First-principles data

At the r²SCAN level, Ni3Ti-type Pd₃Ti shows a ratio of the second-greatest to the greatest of the three principal plasma energies of 0.91, a share of sunlight that a flat surface absorbs of 37 %, a transmittance of daylight through a film 10 nm thick of 9 %, a plasmonic quality −ε1/ε2 at 633 nm of 0.00, a reflectance at 633 nm of 68 % and a contrast of the reflectance between polarisations at 633 nm of 4 points.
According to r²SCAN, YCoC2 (Amm2) has a ratio of the second-greatest to the greatest of the three principal plasma energies of 0.91, a share of sunlight that a flat surface absorbs of 56 %, a transmittance of daylight through a film 200 nm thick of 0.00 %, a plasmonic quality −ε1/ε2 at 555 nm of 0.00, a reflectance at 555 nm of 34 % and a contrast of the reflectance between polarisations at 555 nm of 25 points.